Crystal, Symmetry, System, Functional, Remark, Result
"Nb-doped SnO2 (P42/mnm, 4.17% of Sn sites substituted, 1.1×10²¹ cm⁻³)", -, "periodic neutral impurities, r2SCAN lattice of the undoped host, spin-orbit coupling neglected", LAK on r2SCAN geometries, "the same calculation in HSE06 missed its lab check; dopant states pin the Fermi level, so the carrier count is an estimate", Fermi level above the valence band edge 2.664 eV; rise of the absorption edge 0.513 eV
non-crystalline InGaZnO4, -, "O atom (bonded to 1 In, 1 Ga and 1 Zn; 3.67 Å from the defect) at interstitial H (charge -1; as H on metal; nearest metals Zn at 1.7 Å, Zn at 1.8 Å, Ga at 3.0 Å, Ga at 3.0 Å and Zn at 3.2 Å)", LAK on r2SCAN geometries, such values missed their lab check; a learned potential made the glass; usually not the lowest form at this charge, quadrupole coupling C_Q of ¹⁷O 4.25 MHz
Ruddlesden-Popper Sr3Ti2O7 in which La occupies 1 of the Sr sites and Al occupies 1 of the Ti sites in each 2-formula-unit cell, -, "lowest arrangement found, stress-free, space group Amm2, the ideal Ruddlesden-Popper cell's axes a ≤ b, single domain at 0 K and fixed strain", r2SCAN+rVV10 with PBEsol's Born charges and ε∞, this method missed its lab check; functionals disagree on whether it's polar, lowest principal static permittivity 29.3; middle principal static permittivity 57.5; highest principal static permittivity 57.9
an N dangling bond (backed by three Ga) near the interface of Al2O3 on Al0.25Ga0.75N(0001), -, "1.0 Å into the Al0.25Ga0.75N from interface 2, the N face, (000-1), of Al0.25Ga0.75N against Al2O3, total charge +1, reaction: among the atoms of N-H + H on an anion, a step that breaks N-H and O-H and forms N-H and O-H", r²SCAN, one path at one site in one model; a more direct path may be much lower; a higher saddle may be missing; not checked against measurements, "energy of the transition state relative to the neutral dangling bond alone, H2 in the gas and a hole at the valence edge of Al0.25Ga0.75N -1.19 eV"
dissociation of adsorbed CH3CH2CH2 into adsorbed CH3CHCH2 and an adsorbed H atom on Si-terminated MnP-type RhSi(011) (axes b < a < c), -, -, RPBE//rev-vdW-DF2, not checked against measurements, reaction energy (each species adsorbed separately) 0.66 eV
"Ga0.75Sc0.25N with 25% cation-site Al doping in the layered-hexagonal (h-BN-type) phase, layers held planar", -, "zero stress, one Ga24Sc12Al12N48 special quasirandom structure (SQS)", r2SCAN+rVV10, -, effective coordination number of Ga 4.1; mean bond length of Ga 1.996 Å; effective coordination number of Al 4.3; mean bond length of Al 1.960 Å; effective coordination number of Sc 4.7; mean bond length of Sc 2.118 Å
rock salt MgO, -, "magnesium divacancy (V_Mg–V_Mg), charge -2, spin 1, about D2h symmetry, nucleus: Mg with 6 O at 2.04 to 2.16 Å, 2.11 Å from the atom with the most spin, mean of 4 alike", HSE06, the isotropic part lacks core polarization, principal ²⁵Mg hyperfine value (smallest in size) 0.88 MHz; principal ²⁵Mg hyperfine value (middle in size) 1.27 MHz; principal ²⁵Mg hyperfine value (largest in size) 1.36 MHz
surface reaction CH3CH_ads → CH3C_ads + H_ads on single-crystal Ru(10-15), -, -, r2SCAN+rVV10//rev-vdW-DF2, not checked against measurements, reaction energy (each species adsorbed separately) -0.66 eV
gaseous CH2F, -, name: fluoromethyl radical, ωB97M-V without VV10//ωB97X-D3(BJ), not checked against measurements, mean static electronic polarizability 2.47 Å³
surface reaction Ta(CH3)3Cl2* + H* → Ta(CH3)2Cl2* + CH4* on the Al-terminated Al3Ta(110) surface, -, -, RPBE//rev-vdW-DF2, "this method puts whole depositions too far uphill; an adsorbed state has a lower form, perhaps behind a barrier", reaction energy (each species adsorbed separately) -1.84 eV
water attack on cluster-modeled SiO2 (SiF3-OSi(OSiH3)3) with Si-O bond rupture in aqueous solution, -, "3 additional explicit water molecules, pure water, associative mechanism", LC-ωPBE-D3(BJ)/SMD//B3LYP-D4, this method missed its lab check, "Gibbs energy of the third intermediate relative to the separated reactants (adduct, 25 °C) 13.6 kJ/mol; Gibbs energy of the fourth transition state relative to the separated reactants (Si-O breaks, 25 °C) 31.9 kJ/mol; Gibbs energy of the product complex relative to the separated reactants (25 °C) 22.6 kJ/mol"
zircon-type HfSiO4, -, "vacancy-H pair (V_Hf–H_i), charge 0, spin 1/2, about C1 symmetry, nucleus: H with 1 O at 0.97 Å, part of the defect, 2.74 Å from the atom with the most spin", r2SCAN on HSE06 geometries, this charge is never the stable one, isotropic ¹H hyperfine coupling a 0.04 MHz; axial ¹H hyperfine coupling b (A∥ = a + 2b) 2.95 MHz; net spin on the atom (in its Voronoi cell) 0.000 electrons
diamond cubic Si, -, "W on a lattice site (W_Si), ground-state configuration in each charge state", DD-r2SCAN, -, "lowest principal value of the elastic dipole (positive if it expands the crystal) (charge -1, Fermi level at the valence band top) 2.1 eV; middle principal value of the elastic dipole (positive if it expands the crystal) (charge -1, Fermi level at the valence band top) 2.1 eV; highest principal value of the elastic dipole (positive if it expands the crystal) (charge -1, Fermi level at the valence band top) 4.6 eV"
"amorphous SiO2 with a methylated surface, used as a model of SiOCH, having 2.8 Si-CH3 and 1.4 OH per square nanometer", -, "SiH3Cl adsorbed, lateral cell area: 1.45 nm²", transition-state theory on r2SCAN+rVV10, not checked against measurements; one patch of a glass that a learned potential made; the slab may have a lower form, Arrhenius activation energy of molecular desorption (250 °C) 0.31 eV; log10 of the prefactor of molecular desorption in s⁻¹ (250 °C) 15.2; log10 of the rate constant of molecular desorption in s⁻¹ (150 °C) 11.5; log10 of the rate constant of molecular desorption in s⁻¹ (250 °C) 12.2; log10 of the rate constant of molecular desorption in s⁻¹ (350 °C) 12.7; log10 of the rate constant of molecular desorption in s⁻¹ (450 °C) 13.0
monoclinic HfZrO4, "Pc, No. 7", "substitutional Cu impurity at the Hf site (Cu_Hf), polar orthorhombic phase, Hf and Zr in alternate (001) planes, charge 0, spin 3/2, about C1 symmetry, nucleus: O with 1 Cu at 2.05 Å, 2 Zr at 2.13 to 2.33 Å and 1 Hf at 2.24 Å, 2.05 Å from the atom with the most spin", HSE06, "a lower, rearranged state exists", isotropic ¹⁷O hyperfine coupling a -16.2 MHz; axial ¹⁷O hyperfine coupling b (A∥ = a + 2b) -8.16 MHz; quadrupole coupling eQVzz/h of ¹⁷O -3.17 MHz; field-gradient asymmetry η 0.37; net spin on the atom (in its Voronoi cell) 0.139 electrons; net s spin on the atom (in its PAW sphere) 0.007 electrons
EtOH adsorbed on a free monolayer of h-BN, -, "coverage 0.74 × 10¹⁴ cm⁻², molecular state", rev-vdW-DF2//r2SCAN+rVV10, not checked against measurements, adsorption energy (negative if bound) -0.26 eV